We ran r2SCAN-D4/SMD//B3LYP-D4 with no outer waters on the aqueous conversion of [Ni(OH)2(H2O)4]⁺ (octahedral, doublet) to [Ni(OH)2(H2O)3]⁺ (square pyramidal, doublet) (H₂O(l) used to balance the equation) (remark: not checked against measurements) and found that its standard free energy change ΔG° at 25 °C is 18.6 kJ mol⁻¹.
When the aqueous conversion of [Mn(NH3)(H2O)6]²⁺ (pentagonal bipyramidal, sextet) to [Mn(NH3)(H2O)5]²⁺ (octahedral, sextet) (balanced by liquid water) is calculated with r2SCAN-D4/SMD//B3LYP-D4 with no outer waters (remark: not checked against measurements), the standard free energy change ΔG° at 25 °C is -20.1 kJ mol⁻¹.
When the aqueous conversion of [Bi(H2O)8]³⁺ (square antiprismatic, singlet) to [Bi(H2O)7]³⁺ (capped trigonal prismatic, singlet) (H₂O(l) used to balance the equation) is calculated with LC-ωPBE-D3(BJ)/SMD//B3LYP-D4 with no outer waters (remark: not checked against measurements), the standard free energy change ΔG° at 25 °C is 12.3 kJ mol⁻¹.
When the aqueous conversion of [Ce(C2O4)(H2O)6]⁺ (dodecahedral, doublet, ligand bound by 2 carboxyl O) to [Ce(C2O4)(H2O)7]⁺ (capped square antiprismatic, doublet, ligand bound by 2 carboxyl O) (balanced by liquid water; ligand, in any protonation state: oxalate) is calculated with ωB97M-V/SMD//B3LYP-D4 with no outer waters (remark: not checked against measurements), the standard free energy change ΔG° at 25 °C is 0.6 kJ mol⁻¹.